With optB88-vdW//r2SCAN+rVV10, we obtain for the reaction [C4H6O2]H* + RuO4 → [C4H6O2]ORuO2(OH)* at a full inhibitor layer of butanoic acid (bound by nPrCOOH → C4H7O2* + ½ H2; 5.6 per nm²) on bare TiN(100) (1.78 nm² cell) (remark: not checked against measurements; an unconfirmed saddle; the adsorbed precursor is ionized, so this holds only at about one per cell) an activation barrier (from the adsorbed state) of 1.48 eV.